Calculated properties

At the PBEsol+DMFT level, Ti4GePN2 (P-6m2) (fixed V4GePN2 cell) shows a largest long-lived d-shell local moment in the paramagnetic state of 0.101 μ_B, a highest instantaneous on-site magnetic moment of the d electrons of 1.556 μ_B and a quasiparticle mass renormalization of 1.136.